First-principles data

[GGA-PBEsol] polar orthorhombic (Pca21) HfO2 with Mg on 3.12% of the cation sites and W on 3.12% of the cation sites, stress-free, one quasi-random Hf30MgWO64 cell, single domain, axis 1 the long one and 3 along the polarization as counted from fluorite (remark: not checked against measurements): piezoelectric stress constant e33 = -1.36 C m⁻², piezoelectric stress constant e31 = -1.85 C m⁻², piezoelectric stress constant e32 = -1.44 C m⁻², piezoelectric stress constant e15 = -0.28 C m⁻², piezoelectric stress constant e24 = 0.67 C m⁻²
[GGA-PBEsol] polar orthorhombic ZrO2 (space group Pca2_1) with 3.12% of the cations replaced by Ge and 3.12% by Ce, stress-free, one quasi-random Zr30GeCeO64 cell, single domain, axis 1 the long one and 3 along the polarization as counted from fluorite (remark: not checked against measurements): piezoelectric stress constant e33 = -1.67 C m⁻², piezoelectric stress constant e31 = -1.68 C m⁻², piezoelectric stress constant e32 = -1.85 C m⁻², piezoelectric stress constant e15 = -0.25 C m⁻², piezoelectric stress constant e24 = 0.85 C m⁻²
[GGA-PBEsol] polar orthorhombic ZrO2 (space group 29) with cation-site Sc at 12.5% and compensating O vacancies on 3.12% of the O sublattice, (001) film at +2% biaxial strain, one quasi-random Zr28Sc4O62 cell, single domain, axis 1 the long one and 3 along the polarization as counted from fluorite (remark: not checked against measurements): piezoelectric stress constant e33 = -1.54 C m⁻², piezoelectric stress constant e31 = -1.78 C m⁻², piezoelectric stress constant e32 = -1.66 C m⁻², piezoelectric stress constant e15 = -0.31 C m⁻², piezoelectric stress constant e24 = 0.52 C m⁻²
[r²SCAN] polar orthorhombic Hf0.5Zr0.5O2 (space group Pca2_1) with 12.5% of the cations replaced by Al and 6.25% by Mo, stress-free, one quasi-random Hf13Zr13Al4Mo2O64 cell, single domain, axis 1 the long one and 3 along the polarization as counted from fluorite (remark: not checked against measurements): piezoelectric stress constant e33 = -2.39 C m⁻², piezoelectric stress constant e31 = -4.14 C m⁻², piezoelectric stress constant e32 = -2.03 C m⁻², piezoelectric stress constant e15 = -0.74 C m⁻², piezoelectric stress constant e24 = 0.35 C m⁻²
[GGA-PBEsol] polar orthorhombic Hf0.25Zr0.75O2 (space group 29) with cation-site Mg at 6.25% and compensating O vacancies on 3.12% of the O sublattice, stress-free, one quasi-random Zr23Hf7Mg2O62 cell, single domain, axis 1 the long one and 3 along the polarization as counted from fluorite (remark: not checked against measurements): piezoelectric stress constant e33 = -0.75 C m⁻², piezoelectric stress constant e31 = -0.56 C m⁻², piezoelectric stress constant e32 = -1.13 C m⁻², piezoelectric stress constant e15 = 0.00 C m⁻², piezoelectric stress constant e24 = 0.75 C m⁻²
[LDA] polar o-ZrO2 co-doped with cation-site La (3.12%) and anion-site H (1.56%), stress-free, one quasi-random Zr31LaO63H cell, single domain, axis 1 the long one and 3 along the polarization as counted from fluorite (remark: not checked against measurements): piezoelectric stress constant e33 = -1.78 C m⁻², piezoelectric stress constant e31 = -1.21 C m⁻², piezoelectric stress constant e32 = -1.67 C m⁻², piezoelectric stress constant e15 = -0.18 C m⁻², piezoelectric stress constant e24 = 0.73 C m⁻²
[HSE06] polar o-Hf0.5Zr0.5O2 co-doped with cation-site Ga (3.12%) and anion-site F (1.56%), stress-free, one quasi-random Zr16Hf15GaO63F cell, single domain, axis 1 the long one and 3 along the polarization as counted from fluorite (remark: not checked against measurements): piezoelectric stress constant e33 = -1.39 C m⁻², piezoelectric stress constant e31 = -2.12 C m⁻², piezoelectric stress constant e32 = -1.59 C m⁻², piezoelectric stress constant e15 = -0.39 C m⁻², piezoelectric stress constant e24 = 0.61 C m⁻²
[r2SCAN+rVV10] o-HfO2 (Pca2_1) anion-doped with Se on 1.56% of the anion sublattice, stress-free, Hf32O63Se cell, single domain, axis 1 the long one and 3 along the polarization as counted from fluorite (remark: not checked against measurements): piezoelectric stress constant e33 = -1.45 C m⁻², piezoelectric stress constant e31 = -1.57 C m⁻², piezoelectric stress constant e32 = -1.49 C m⁻², piezoelectric stress constant e15 = -0.24 C m⁻², piezoelectric stress constant e24 = 0.67 C m⁻²
[GGA-PBEsol] polar orthorhombic Hf0.5Zr0.5O2 (space group Pca2_1) with 6.25% of the cations replaced by Ca and 12.5% by Ta, stress-free, one quasi-random Hf13Zr13Ta4Ca2O64 cell, single domain, axis 1 the long one and 3 along the polarization as counted from fluorite (remark: not checked against measurements): piezoelectric stress constant e33 = -1.56 C m⁻², piezoelectric stress constant e31 = -1.72 C m⁻², piezoelectric stress constant e32 = -1.59 C m⁻², piezoelectric stress constant e15 = -0.18 C m⁻², piezoelectric stress constant e24 = 0.80 C m⁻²
[GGA-PBEsol] polar orthorhombic ZrO2 (space group Pca2_1) with 6.25% of the cations replaced by Sr and 12.5% by Nb, stress-free, one quasi-random Zr26Nb4Sr2O64 cell, single domain, axis 1 the long one and 3 along the polarization as counted from fluorite (remark: not checked against measurements): piezoelectric stress constant e33 = -1.30 C m⁻², piezoelectric stress constant e31 = -2.10 C m⁻², piezoelectric stress constant e32 = -2.19 C m⁻², piezoelectric stress constant e15 = -0.15 C m⁻², piezoelectric stress constant e24 = 1.09 C m⁻²
[LDA] polar orthorhombic Hf0.25Zr0.75O2 (space group 29) with cation-site Al at 12.5% and compensating O vacancies on 3.12% of the O sublattice, stress-free, one quasi-random Zr21Hf7Al4O62 cell, single domain, axis 1 the long one and 3 along the polarization as counted from fluorite (remark: not checked against measurements; a more distorted form of the stress-free polar phase is lower; functionals disagree widely): piezoelectric stress constant e33 = -2.07 C m⁻²
[r²SCAN] polar orthorhombic HfO2 (space group Pca2_1) with 3.12% of the cations replaced by Sr and 3.12% by W, stress-free, one quasi-random Hf30SrWO64 cell, single domain, axis 1 the long one and 3 along the polarization as counted from fluorite (remark: not checked against measurements): piezoelectric stress constant e33 = -1.46 C m⁻², piezoelectric stress constant e31 = -2.50 C m⁻², piezoelectric stress constant e32 = -1.60 C m⁻², piezoelectric stress constant e15 = -0.37 C m⁻², piezoelectric stress constant e24 = 0.64 C m⁻²